{"compound": "pristine wurtzite ZnO(10-10)", "system": "C atom (in C5HF6O2; bonded to H and 2 C) of reacted hexafluoroacetylacetone (enol) (split into C5HF6O2 (on Zn) and H (on O)), at a coverage of 0.75/nm²", "method": "r²SCAN+rVV10", "remark": "other products may be lower", "C–H bond length [Å]": 1.08, "minimum C–C bond length [Å]": 1.39, "longest C–C bond [Å]": 1.40, "height along the surface normal, measured from the adsorbate-free slab's topmost heavy atom [Å]": 2.9}
{"compound": "bare Cu(111)", "system": "C atom (bonded to 2 H, O and C; one of 4 alike) of intact adsorbed Si(OEt)4, coverage 0.67 per nm²", "method": "r²SCAN+rVV10", "C–H bond length [Å]": 1.10, "C–O bond length [Å]": 1.45, "d(C–C) [Å]": 1.51, "height along the surface normal, measured from the adsorbate-free slab's topmost heavy atom [Å]": 3.1}
{"compound": "bare AlN(10-10)", "system": "C atom (bonded to H and 2 C; C-C 1.39 to 1.41 Å; one of 2 alike) of adsorbed HfCp(NMe2)3 (with a ligand detached from its metal), coverage 0.59 per nm²", "method": "r²SCAN+rVV10", "remark": "partly dissociated, with a bond stretched by over 18%; at best metastable, as a reacted form is lower", "C–H bond length [Å]": 1.08, "height along the surface normal, measured from the adsorbate-free slab's topmost heavy atom [Å]": 2.9}
{"compound": "bare Cu2O(111)", "system": "C atom (in C5HF6O2; bonded to H and 2 C) of reacted hexafluoroacetylacetone (enol) (split into C5HF6O2 (on Cu) and H (on O)), coverage 0.81 per nm²", "method": "r²SCAN+rVV10", "remark": "another termination may be more stable; the surface is metastable, as it has a lower form; includes a rearrangement of the slab; other products may be lower", "C–H bond length [Å]": 1.08, "d(C–C) [Å]": 1.40, "height along the surface normal, measured from the adsorbate-free slab's topmost heavy atom [Å]": 2.5}
{"compound": "bare monoclinic-phase HfO2 (001) substrate", "system": "C atom (in C4H10AlO; bonded to H, O and 2 C) of reacted AlMe2(OiPr) (split into C4H10AlO (on Hf and O) and CH3 (on Hf)), at a coverage of 0.95/nm²", "method": "r²SCAN+rVV10", "remark": "the surface is metastable, as it has a lower form; other products may be lower", "C–H bond length [Å]": 1.09, "C–O bond length [Å]": 1.49, "minimum C–C bond length [Å]": 1.51, "longest C–C bond [Å]": 1.52, "height along the surface normal, measured from the adsorbate-free slab's topmost heavy atom [Å]": 2.0}
{"compound": "clean Si(100)-p(2×2) surface with asymmetric dimers", "system": "C atom (bonded to 2 H, N and C; one of 6 alike) of intact adsorbed Ta(NtBu)(NEt2)3, at a coverage of 0.42/nm²", "method": "r²SCAN+rVV10", "remark": "at best metastable, as a reacted form is lower", "C–H bond length [Å]": 1.09, "C–N bond length [Å]": 1.50, "d(C–C) [Å]": 1.52, "height along the surface normal, measured from the adsorbate-free slab's topmost heavy atom [Å]": 2.1}
{"compound": "hydroxylated monoclinic ZrO2(-111) surface (4.5 bridging OH/nm²)", "system": "C atom (bonded to 3 H and C) of intact adsorbed Pt(MeCp)Me3, at a coverage of 0.75/nm²", "method": "r²SCAN+rVV10", "C–H bond length [Å]": 1.09, "d(C–C) [Å]": 1.49, "height along the surface normal, measured from the adsorbate-free slab's topmost heavy atom [Å]": 2.9}
{"compound": "bare In0.5Ga0.5As(110)", "system": "C atom (bonded to 3 H and C; one of 2 alike) of intact adsorbed iPrOH, coverage 0.69 per nm²", "method": "r²SCAN+rVV10", "remark": "the alloy is an ordered stand-in", "C–H bond length [Å]": 1.09, "d(C–C) [Å]": 1.51, "height along the surface normal, measured from the adsorbate-free slab's topmost heavy atom [Å]": 3.0}
{"compound": "fluorinated anatase TiO2(101), with 5.2 terminal F and 5.2 bridging F per nm²", "system": "C atom (bonded to H, O and 2 C) of intact adsorbed iPrOH, coverage 0.86 per nm²", "method": "r²SCAN+rVV10", "C–H bond length [Å]": 1.09, "C–O bond length [Å]": 1.48, "d(C–C) [Å]": 1.51, "height along the surface normal, measured from the adsorbate-free slab's topmost heavy atom [Å]": 1.2}
{"compound": "α-cristobalite SiO2(101) with 4.9 single silanols per nm²", "system": "C atom (in C5H5MgO3; bonded to H, O and 2 C; one of 2 alike) of the adsorbed product of the step O-Mg(C5H5)* + O3 → O-Mg(C5H5O3)* (earlier: MgCp2 binds at O-H and loses Cp as CpH), coverage 0.61 per nm²", "method": "r²SCAN+rVV10", "remark": "the product may have lower forms", "C–H bond length [Å]": 1.09, "C–O bond length [Å]": 1.45, "minimum C–C bond length [Å]": 1.49, "longest C–C bond [Å]": 1.57, "height along the surface normal, measured from the adsorbate-free slab's topmost heavy atom [Å]": 1.8}
{"compound": "GaN(0001), with OH on three in four of the top Ga atoms and H2O on the rest", "system": "C atom (in C5H16NSi, which has no bond to the surface; bonded to 3 H and Si; C-Si 1.85 Å; one of 2 alike) of reacted SiMe3(NMe2) (turned into C5H16NSi (with H from the slab, with no bond to the surface)), coverage 0.95 per nm²", "method": "r²SCAN+rVV10", "remark": "the slab has an unscreened polarization field; the surface is metastable, as it has a lower form; other products may be lower", "C–H bond length [Å]": 1.09, "height along the surface normal, measured from the adsorbate-free slab's topmost heavy atom [Å]": 2.9}
{"compound": "bare TiN(100)", "system": "C atom (bonded to H, 2 C and Mg; one of 6 alike) of intact adsorbed MgCp2, coverage 0.86 per nm²", "method": "r²SCAN+rVV10", "remark": "partly dissociated, with a bond stretched by over 18%", "C–H bond length [Å]": 1.08, "minimum C–C bond length [Å]": 1.41, "longest C–C bond [Å]": 1.42, "C–Mg bond length [Å]": 2.39, "height along the surface normal, measured from the adsorbate-free slab's topmost heavy atom [Å]": 4.0}
{"compound": "hydroxylated α-Al2O3(1-102), with 4.1 terminal OH and 4.1 bridging OH per nm²", "system": "C atom (bonded to 2 H, O and C) of intact adsorbed EtOH, coverage 0.82 per nm²", "method": "r²SCAN+rVV10", "C–H bond length [Å]": 1.09, "C–O bond length [Å]": 1.46, "d(C–C) [Å]": 1.51, "height along the surface normal, measured from the adsorbate-free slab's topmost heavy atom [Å]": 1.2}
{"compound": "InGaZnO4 (amorphous, 6.9 surface OH per nm²)", "system": "C atom (in C6H16N2Zr; bonded to 3 H and C; one of 2 alike) of the adsorbed product of the step O-H* + O-Zr(NEtMe)3* → (O)2Zr(NEtMe)2* + HNEtMe (earlier: Zr(NEtMe)4 binds at O-H and loses NEtMe as HNEtMe), at a coverage of 0.86/nm²", "method": "r²SCAN+rVV10", "remark": "one small patch, and a learned potential made the glass; the surface is metastable, as it has a lower form; the product may have lower forms", "C–H bond length [Å]": 1.09, "d(C–C) [Å]": 1.53, "height along the surface normal, measured from the adsorbate-free slab's topmost heavy atom [Å]": 1.5}
{"compound": "β-Si3N4(0001) with 6.0 NH2 and 6.0 NH per nm²", "system": "C atom (in a molecule with no bond to the surface; bonded to 3 H and C; one of 4 alike) of intact adsorbed Hf(NEtMe)4, coverage 0.67 per nm²", "method": "r²SCAN+rVV10", "C–H bond length [Å]": 1.09, "d(C–C) [Å]": 1.53, "height along the surface normal, measured from the adsorbate-free slab's topmost heavy atom [Å]": 7.6}
{"compound": "bare cubic TaN(100), distorted", "system": "C atom (bonded to 2 H, N and C; one of 4 alike) of intact adsorbed Zr(NEtMe)4, coverage 0.65 per nm²", "method": "r²SCAN+rVV10", "remark": "the thin slab distorts; the surface is metastable, as it has a lower form", "C–H bond length [Å]": 1.10, "C–N bond length [Å]": 1.48, "d(C–C) [Å]": 1.52, "height along the surface normal, measured from the adsorbate-free slab's topmost heavy atom [Å]": 2.4}
{"compound": "a-Si2N2O with 1.7 NH2/nm², 3.4 OH/nm² and 3.4 NH/nm²", "system": "C atom (bonded to H, O and C, and to N of the surface) of intact adsorbed MeCHO, at a coverage of 0.85/nm²", "method": "r²SCAN+rVV10", "remark": "one small patch, and a learned potential made the glass; the surface is metastable, as it has a lower form; at best metastable, as a reacted form is lower", "C–H bond length [Å]": 1.09, "C–O bond length [Å]": 1.42, "d(C–C) [Å]": 1.51, "C(adsorbate)-N(surface) bond distance [Å]": 1.47, "height along the surface normal, measured from the adsorbate-free slab's topmost heavy atom [Å]": 0.4}
{"compound": "adsorbate-free W (110) facet", "system": "C atom (in C8H21N2Si; bonded to H, N and C, and to 2 W of the surface) of reacted SiH2(NEt2)2 (split into C8H21N2Si (on W) and H (on W)), at a coverage of 0.67/nm²", "method": "r²SCAN+rVV10", "remark": "other products may be lower", "C–H bond length [Å]": 1.10, "C–N bond length [Å]": 1.45, "d(C–C) [Å]": 1.53, "shortest C(adsorbate)–W(surface) bond length [Å]": 2.35, "C-W bond length to surface (max) [Å]": 2.48, "height along the surface normal, measured from the adsorbate-free slab's topmost heavy atom [Å]": 2.0}
{"compound": "clean Ge(100)-p(2×2) surface with asymmetric dimers", "system": "C atom (bonded to H and 2 C; one of 4 alike) of intact adsorbed benzene, at a coverage of 0.78/nm²", "method": "r²SCAN+rVV10", "C–H bond length [Å]": 1.08, "minimum C–C bond length [Å]": 1.34, "longest C–C bond [Å]": 1.48, "height along the surface normal, measured from the adsorbate-free slab's topmost heavy atom [Å]": 2.0}
{"compound": "adsorbate-free Ru (0001) facet", "system": "C atom (bonded to 3 H and C; C-C 1.51 Å) of intact adsorbed (3-aminopropyl)triethoxysilane, at a coverage of 0.63/nm²", "method": "r²SCAN+rVV10", "C–H bond length [Å]": 1.09, "height along the surface normal, measured from the adsorbate-free slab's topmost heavy atom [Å]": 6.8}
{"compound": "C-type (bixbyite) In2O3(111) without adsorbates", "system": "C atom (bonded to 3 H and C) of intact adsorbed acetic acid, at a coverage of 0.56/nm²", "method": "r²SCAN+rVV10", "remark": "at best metastable, as a reacted form is lower", "C–H bond length [Å]": 1.09, "d(C–C) [Å]": 1.51, "height along the surface normal, measured from the adsorbate-free slab's topmost heavy atom [Å]": 2.3}
{"compound": "MgO(100) (clean surface)", "system": "C atom (in CH3; bonded to 3 H, and to Mg of the surface) of the adsorbed product of the step AlMe3 → AlMe2* + Me*, at a coverage of 0.71/nm²", "method": "r²SCAN+rVV10", "remark": "the product may have lower forms", "C–H bond length [Å]": 1.10, "C(adsorbate)-Mg(surface) bond distance [Å]": 2.16, "height along the surface normal, measured from the adsorbate-free slab's topmost heavy atom [Å]": 2.7}
{"compound": "adsorbate-free Pt (111) facet", "system": "C atom (in CH3; bonded to 3 H, and to Pt of the surface; one of 2 alike) of reacted GaMe3 (split into CH3Ga (on Pt) and 2 × CH3 (on Pt)), at a coverage of 0.94/nm²", "method": "r²SCAN+rVV10", "remark": "other products may be lower", "C–H bond length [Å]": 1.09, "C(adsorbate)-Pt(surface) bond distance [Å]": 2.06, "height along the surface normal, measured from the adsorbate-free slab's topmost heavy atom [Å]": 2.2}
{"compound": "bare diamond(100), with symmetric dimers (2×1)", "system": "surface C atom (bonded to H and 3 C; 0.1 Å above the adsorbate-free surface's top heavy atom) beside reacted H2O (split into OH (on C) and H (on C)), coverage 0.99 per nm²", "method": "r²SCAN+rVV10", "remark": "other products may be lower", "C–H bond length [Å]": 1.09, "minimum C–C bond length [Å]": 1.53, "longest C–C bond [Å]": 1.61}